First-principles data

- tetragonal strontium aluminum telluride SrAl2Te4(100) surface in I422, 16.4 Å film: GGA-PBEsol CBM depth below vacuum 3.84 eV
- tetragonal sodium chromium oxide Na2CrO4(100) surface in I-42m, 8.3 Å film: HSE06 CBM depth below vacuum 3.65 eV
- rhombohedral HgSbAs(11-20) surface in R3m, 9.7 Å film: GGA-PBEsol CBM depth below vacuum 4.05 eV
- orthorhombic silver sulfide Ag2S(100) surface in P2_12_12_1, 8.8 Å film: GGA-PBEsol CBM depth below vacuum 4.16 eV [expt.: Ag2S (P21/c): electron affinity 3.66 eV]
- Cs2Tl3Cl5 in C2/m, (010) surface, 6.8 Å film: GGA-PBEsol CBM depth below vacuum 1.87 eV
- orthorhombic HgZnSSe(110) surface in P222_1, 16.3 Å film: r²SCAN CBM depth below vacuum 4.57 eV
- PdGeS3, freestanding sheet: GGA-PBEsol (remark: doubtful: this method may have relaxed the cell to another structure than the given one) CBM depth below vacuum 4.59 eV
- CaTlI3 in P21/m, sheet, 4 layers: rVV10 CBM depth below vacuum 3.01 eV
- HfSnO4, (001) film, about 10 Å thick (on the ordered crystal's own axes): rev-vdW-DF2 CBM depth below vacuum 4.69 eV
- monoclinic lithium tin bromide LiSnBr3(010) surface in P2_1/m, 8.6 Å film: GGA-PBEsol CBM depth below vacuum 3.22 eV
- tetragonal scandium zirconium tantalum oxide ScZrTaO6(100) surface in P4_2nm, 9.6 Å film: r²SCAN CBM depth below vacuum 3.95 eV
- CsBiSTe in R3m, (11-20) surface, 13.0 Å film: r²SCAN CBM depth below vacuum 2.26 eV
- cubic Cs2GeBr6(110) surface in Fm-3m, 15.1 Å film: BLYP+D3(BJ) CBM depth below vacuum 4.90 eV
- orthorhombic indium bromide InBr2(001) surface in Pnna, 5.2 Å film: r²SCAN CBM depth below vacuum 3.49 eV
- monoclinic InGa3Se3S in Pm, freestanding sheet, 2 layers: PBEsol+D3(BJ) (remark: doubtful) CBM depth below vacuum 4.03 eV
- scheelite-type CaWO4(101) surface, 9.5 Å film: HSE06 CBM depth below vacuum 1.33 eV
- hexagonal RbCaCO3F(11-20) surface in P-6m2, 10.2 Å film: r²SCAN CBM depth below vacuum 1.12 eV
- orthorhombic Ca2Pb intermetallic in Pnma, (100) facet, 18.4 Å film: HSEsol CBM depth below vacuum 2.33 eV
- tetragonal In5P4As(100) surface in I-4, 18.7 Å film: MS2 CBM depth below vacuum 3.60 eV
- trigonal Th2N2Se(11-20) surface in P-3m1, 8.0 Å film: mBEEF CBM depth below vacuum 2.31 eV
- orthorhombic indium tantalum oxide InTaO4(100) surface in Cmmm, 13.5 Å film: HISS CBM depth below vacuum 5.75 eV
- TlHF2, slab cut parallel to the (100) plane, about 9 Å thick (on the ordered crystal's own axes), with Cl for the outermost F: GGA-PBEsol CBM depth below vacuum 4.60 eV
- rhombohedral indium bismuth telluride InBiTe2(11-20) surface in R-3m, 9.0 Å film: HSE06 CBM depth below vacuum 3.76 eV
- tetragonal gadolinium niobium oxide GdNbO4(001) surface in I4_1/a, 5.5 Å film: GGA-PBEsol CBM depth below vacuum 4.04 eV
- 14H-PbI2 in P3m1, sheet, 1 layer: HISS CBM depth below vacuum 3.66 eV
- monoclinic Sr2ZnPBi(010) surface in P2_1/m, 6.7 Å film: GGA-PBEsol CBM depth below vacuum 3.11 eV
- orthorhombic Bi2SeO6(110) surface in Ccce, 10.7 Å film: r²SCAN CBM depth below vacuum 3.64 eV
- GaAl3As2Sb2 in P3m1, (11-20) surface, 4.2 Å film: LDA CBM depth below vacuum 3.80 eV
- orthorhombic K5H4F(100) surface in Immm, 5.9 Å film: r²SCAN+rVV10 CBM depth below vacuum 0.52 eV
- monoclinic Bi3AsTe3(010) surface in P2_1/m, 4.3 Å film: GGA-PBEsol CBM depth below vacuum 4.35 eV
- hexagonal indium gallium sulfide InGaS2 in P6_3mc, freestanding sheet, 3 layers: PBEsol+D3(BJ) (remark: doubtful) CBM depth below vacuum 5.29 eV
- Ga4SiO8 in C2/m, (001) surface, 15.1 Å film: TM CBM depth below vacuum 5.31 eV